Simulation summary

Ba2SrIn2P4 (C2/m, no. 12) was studied in MACE-MPA-0+D3(BJ) (machine-learned potential), where its Voigt–Reuss–Hill shear modulus equals 23.18 GPa, its Young's modulus E in the Hill approximation equals 59.66 GPa, its maximum zone-centre vibrational frequency of the computational cell equals 298.0 cm-1, its Poisson's ratio ν_H in the Hill approximation equals 0.287, its polycrystalline longitudinal elastic wave velocity v_l equals 4.028 km/s and its transverse acoustic velocity v_T in polycrystalline form equals 2.201 km/s.
A neutral Ba vacancy in BaRhCu2 (R3m) (32-atom cell) was studied in DFT (r2SCAN), where its greatest distance moved by any host atom equals 0.448 Å.